formula	method	remark	result
amorphous Zr60Y40 oxide	r²SCAN with HSE06's shift	a learned potential made the glass	theoretical band gap energy by the Tauc method 5.171 eV; n(633 nm) 2.107
amorphous Sb29Ge28Si6S37	r²SCAN with HSE06's shift	a learned potential made the glass; this method failed a lab check: Tauc gap, between like materials	theoretical band gap energy by the Tauc method 0.653 eV
a-(HfO2)0.67(SiO2)0.16(TiO2)0.09(ZrO2)0.08	r²SCAN with HSE06's shift	a learned potential made the glass	theoretical band gap energy by the Tauc method 4.298 eV; n(633 nm) 2.040
a-Ge24Si16Sb15Te45	r²SCAN with HSE06's shift	a learned potential made the glass; this method failed a lab check: Tauc gap, between like materials	theoretical band gap energy by the Tauc method 0.701 eV